compound, space group, system, method, calculated VBM–CBM gap [eV]
AuGaCl4, C2/m, at 3 GPa, PBE+D3(BJ), 2.17